Computed values

Formula, Symmetry, Functional, Remark, ΔHf [eV atom⁻¹], experiment
CN5Zr6, P2/m, SCAN, doubtful: it includes the strain energy of another functional's geometry, -1.87, -
Cd5Mg5S2Se8, Cm, PBE, -, -0.95, -
Ge9Si, Imm2, r2SCAN, -, 0.00, -
HfZrTi2N4, C2/m, r2SCAN+D3(BJ), doubtful: it includes the strain energy of another functional's geometry, -1.97, -
Pt4Zn3Ge3, P2/m, SCAN, doubtful: it includes the strain energy of another functional's geometry, -0.48, -
Pb5S2Se2Te, I-4m2, SCAN, doubtful: it includes the strain energy of another functional's geometry, -0.32, -
rock-salt CeN, -, PBEsol+SOC, doubtful: it includes the strain energy of another functional's geometry, -1.58, "formation enthalpy = -326.6 kJ/mol, or -1.692 eV/atom (298 K)"
Hg4SSeTe2, P3m1, MACE-MPA-0 (machine-learned potential), -, -0.16, -